Computed values

tetragonal Rh5SnZn4 in P4/mmm, no. 123 was studied in r²SCAN, where its shortest Rh–Zn distance equals 2.57 Å and its shortest Rh–Sn distance equals 2.68 Å.
MgHf2Cu6 in P6/mmm was studied in r²SCAN, where its minimum Cu–Cu interatomic distance equals 2.42 Å, its shortest Mg–Cu distance equals 2.82 Å and its shortest Hf–Cu distance equals 2.83 Å.
rhombohedral K2O6PbTe in R3, no. 146 was studied in r²SCAN, where its shortest Te–O distance equals 1.94 Å, its shortest Pb–O distance equals 2.17 Å and its shortest K–O distance equals 2.60 Å.
Within r²SCAN, NbIr5 in Cmmm is found to have a minimum Ir–Ir interatomic distance of 2.71 Å and a shortest Nb–Ir distance of 2.71 Å.
Within r²SCAN+rVV10, AgPbInCl6 in P-31c is found to have a shortest In–Cl distance of 2.53 Å, a shortest Ag–Cl distance of 2.71 Å and a shortest Pb–Cl distance of 2.89 Å.
monoclinic Cu3Si2Zr in C2/m, no. 12 was studied in r²SCAN, where its minimum Si–Si interatomic distance equals 2.25 Å, its shortest Cu–Si distance equals 2.27 Å and its shortest Zr–Si distance equals 2.79 Å.
monoclinic CaNbO6Sr2 in P21/c, no. 14 was studied in r²SCAN, where its shortest Nb–O distance equals 1.99 Å, its shortest Ca–O distance equals 2.30 Å and its shortest Sr–O distance equals 2.50 Å.
Within r²SCAN+rVV10, orthorhombic Bi2NaRb2Sc in Ibam, no. 72 is found to have a shortest Sc–Bi distance of 2.94 Å, a shortest Na–Bi distance of 3.23 Å and a shortest Rb–Bi distance of 3.79 Å.